Within HSE06 on r²SCAN geometries, an O atom (bonded to 1 In and 2 Ga at 1.88 to 2.18 Å) in amorphous In-Ga-Zn oxide (In:Ga:Zn = 4:2:3) (defect-free, quenched sample 2) (remark: such values missed their lab check; a learned potential made the glass) is found to have an electric quadrupole coupling constant C_Q of the O-17 nucleus of 5.55 MHz. the elementary step Zn(C2H5)* → Zn* + C2H5* on the (111) surface of iridium was studied in harmonic transition-state theory on r²SCAN+rVV10//rev-vdW-DF2 (remark: the same calculation in rev-vdW-DF2 missed its lab check on barriers; no saddle, as the path falls straight to the products), where its log10 k_fwd (s⁻¹) at 200 °C equals 10.1, its log10 k_fwd (s⁻¹) at 300 °C equals 10.2, its log10 k_fwd (s⁻¹) at 400 °C equals 10.3 and its 300 °C reverse rate constant per site at unit coverages, log10(k/s⁻¹) equals 9.2. Within rev-vdW-DF2, the trigonal Al3Ni2 (11-21) surface in No. 164 (outer planes as cut: Al/Al/Ni/Al at depths of 0.0/0.6/0.9/1.2 Å, axes: 4.0 × 4.0 × 4.9 Å) (remark: not checked against measurements) is found to have a γ_surf (at mid-range chemical potentials) of 1.85 J/m², a γ_surf (Al-poor limit) of 1.95 J/m² and a γ_surf (Al-rich limit) of 1.76 J/m². Within ωB97M-V//ωB97X-D3(BJ), the ionizing electron–FeCl2(CO) collision in the gas phase that yields the FeCl2 cation, a neutral CO fragment and 2 free electrons (remark: not checked against measurements) is found to have a reaction threshold energy from thermochemistry at 0 K of 10.85 eV. Within rev-vdW-DF2 with spin-orbit coupling, multilayer WS2 (layers: 5, stacking: AbA CaC AcA CbC BcB) (site letters run upward through the stack, cations lowercase and anions uppercase) (remark: not checked against measurements) is found to have a calculated VBM–CBM gap of 0.99 eV. the reaction SiOC(CH3)(CHC(CH3)(O))* → acac* + Si* on Ni/Si-terminated NiSi(010) (axes b < a < c) (acac: acetylacetonate) was studied in rev-vdW-DF2 (remark: this method missed its lab check), where its transition-state energy relative to the adsorbed reactant equals 0.90 eV. An O atom (bonded to 3 In and 1 Zn; 3.86 Å from the defect) at interstitial H (charge -1; as a hydroxyl; nearest metals Zn at 2.5 Å, Zn at 2.5 Å, Zn at 2.6 Å, In at 2.6 Å and In at 2.6 Å) in amorphous In-Zn oxide (In:Zn = 1:1) was studied in LAK on r²SCAN geometries (remark: such values missed their lab check; a learned potential made the glass; metals trap two of the electrons, and in HSE06 such forms are almost never as stable as charge +1), where its electric quadrupole coupling constant C_Q of the O-17 nucleus equals 2.26 MHz. the gas-phase ion-pair formation e⁻ + ZnH(SMe) → ZnH⁺ + SMe⁻ + e⁻ was studied in CCSD(T)//ωB97X-D3(BJ) (remark: not checked against measurements), where its reaction threshold energy from thermochemistry at 0 K equals 9.47 eV. Within DFT-r2SCAN, GaN (wurtzite), Gd content 16.7% of cation sites (unstressed single-domain crystal, disorder represented by a single Ga40Gd8N48 quasirandom cell) (remark: the same calculation in r2SCAN+rVV10 missed its lab check) is found to have a piezoelectric coefficient d33 of 6.2 pm/V, a piezoelectric coefficient d31 of -2.9 pm/V, a piezoelectric coefficient d15 of -4.4 pm/V and an effective piezoelectric coefficient d33,f of a clamped film along c of 3.97 pm/V. Within transition-state theory on r²SCAN+rVV10, the reaction SiMe2(NMe2)2 → SiMe2(NMe2)* + NMe2* (SiMe2(NMe2)2 = bis(dimethylamino)dimethylsilane) on amorphous HfO2 with 6.7 OH per nm² (1.19 nm² cell, gas at 10 Pa) (remark: this method missed its lab check on sticking probabilities; one patch of a glass that a learned potential made; with estimated vibrations) is found to have a log10 of the frequency factor for reaction of the adsorbed molecule in s⁻¹ at 250 °C of 11.0 and a lg(k/s⁻¹) for the reaction starting from the adsorbed state, 250 °C of -1.9. Within CCSD(T)//PBE0-D3(BJ), the gas-phase reaction AlH(CH3)F → Al(CH2)F + H2 (remark: not checked against measurements) is found to have a reaction enthalpy at 298 K of 295.6 kJ mol⁻¹. The etch step (*Si)3SiH + HF(g) → (*Si)3SiF + H2(g) (HF replacing H) on Si(111) with one H on each top Si atom (1.15 nm² surface cell) was studied in transition-state theory on rev-vdW-DF2//r²SCAN+rVV10 (remark: r2SCAN+rVV10 missed its lab check on barriers), where its log10 of the rate per vacant site in s⁻¹ for barrier crossing from the gas phase, 1 Torr and 25 °C equals -14.9, its log10 of the rate per vacant site in s⁻¹ for barrier crossing from the gas phase, 1 Torr and 250 °C equals -7.0, its log10 of the rate per vacant site in s⁻¹ for barrier crossing from the gas phase, 1 Torr and 600 °C equals -2.8 and its log10 of the kinetic constant in s⁻¹ for the adsorbed molecule passing over the barrier at 25 °C equals -7.9. Within RPBE-D3//r²SCAN+rVV10, SiH2(NHtBu)2 adsorbed on β-Si3N4(0001) with 6.0 OH and 6.0 NH per nm² (coverage 0.67 per nm², intact) (remark: not checked against measurements; the surface is metastable, as it has a lower form) is found to have an adsorption energy E_ads (negative = exothermic) of -0.85 eV. Within scalar-relativistic Hartree-Fock, the Br + Pb system (two neutral atoms in free space) (lowest-lying state found, central collision (b = 0), energy in the centre-of-mass frame) (remark: not checked against measurements) is found to have a distance of closest approach r0 at E = 300 eV of 0.967 Å, a distance of closest approach r0 at E = 1000 eV of 0.716 Å and a distance of closest approach r0 at E = 3000 eV of 0.520 Å. the aqueous conversion of [Ni(OH)2(H2O)4]⁺ (octahedral, doublet) to [Ni(OH)2(H2O)3]⁺ (square pyramidal, doublet) (H₂O(l) used to balance the equation) was studied in PBE0-D3(BJ)/SMD//B3LYP-D4 with no outer waters (remark: not checked against measurements), where its standard Gibbs energy change (ΔG°, 25 °C) equals 11.1 kJ mol⁻¹. the aqueous conversion of [MnCl(H2O)5]⁺ (octahedral, sextet) to [MnCl(H2O)4]⁺ (trigonal bipyramidal, sextet) (balanced by liquid water) was studied in ωB97M-V/SMD//B3LYP-D4 with no outer waters (remark: not checked against measurements), where its standard Gibbs energy change (ΔG°, 25 °C) equals 10.9 kJ mol⁻¹. single Rh atom on freestanding monolayer 1H-TaS2 with an O_S substitutional defect in the upper face was studied in RPBE on rev-vdW-DF2 geometries (remark: not checked against measurements; a trap on the path costs more to leave), where its energy barrier for penetration through the sheet from above, measured from the landing site equals 2.10 eV and its through-layer migration barrier for an atom landing on the lower face, relative to its landing site equals 2.72 eV. the reaction CH3CO* → CH3* + CO* on Rh(111) was studied in rev-vdW-DF2 (remark: this method missed its lab check), where its transition-state energy relative to the adsorbed reactant equals 1.09 eV. adsorbed SiH3(NiPr2) on bare amorphous InGaZnO4 (coverage 0.86 per nm², reacted: split into SiC6H16N (on Ga and O) and H (on Zn), 1 Si-H bond opened) was studied in ωB97M-V//r²SCAN+rVV10 (remark: not checked against measurements; one small patch, and a learned potential made the glass; other products may be lower), where its reaction energy for chemisorption from the gas, with reaction at the surface (negative = exothermic) equals -3.16 eV. the gas-phase dissociative electron attachment e⁻ + TiF(NMe2) → TiF⁻ + NMe2 was studied in PBE0-D3(BJ)//ωB97X-D3(BJ) (remark: not checked against measurements), where its reaction threshold energy from thermochemistry at 0 K equals 2.62 eV. a 1T-PtSe2-monolayer-supported Cu2 cluster (lowest total energy among the structures sampled, no cluster-surface reaction) was studied in DFT-PBEsol (remark: the same calculation in r2SCAN+rVV10 missed its lab check), where its Eb/n relative to isolated adatoms (positive = attractive) equals 0.14 eV, its dissociation energy for loss of one atom as an isolated adatom equals 0.28 eV, its ΔE per atom relative to bulk metal equals 1.77 eV and its energy released per atom on forming the adsorbed cluster from free gas-phase atoms (positive if exothermic) equals 2.30 eV. Within transition-state theory on optB88-vdW//r²SCAN+rVV10, the reaction [O]* + Ru(tmm)(CO)3 → [O]Ru(tmm)(CO)2* + CO (Ru(tmm)(CO)3 = tricarbonyl(trimethylenemethane)ruthenium) at a full inhibitor layer of acetic acid (bound by AcOH → C2H3O* + O* + ½ H2; 3.9 per nm²), less one molecule per cell, on bare Mo(110) slab (10 Pa gas pressure, 1.54 nm² cell) (remark: not checked against measurements; with estimated vibrations) is found to have an Ea for desorption of the gaseous product (Arrhenius, 250 °C) of 1.77 eV and a log10(k_des/s⁻¹) of the gaseous product at 250 °C of -0.7. the gas-phase ion-pair formation e⁻ + BMe2(OiPr) → BMe(OiPr)⁺ + CH3⁻ + e⁻ was studied in B2GP-PLYP-D3(BJ)//ωB97X-D3(BJ) (remark: not checked against measurements), where its reaction threshold energy from thermochemistry at 0 K equals 9.66 eV. the gas-phase oxidative addition Pt(CH3)2(cod) + HI → PtH(CH3)2(cod)I (cod: 1,5-cyclooctadiene) was studied in r²SCAN-D4//ωB97X-D3(BJ) (remark: the same calculation in ωB97M-V missed its lab check on transition metals' reaction enthalpies; a species has a lower, rearranged form; the path may end in a higher isomer of the product), where its enthalpy of reaction at 298 K equals -37.4 kJ mol⁻¹.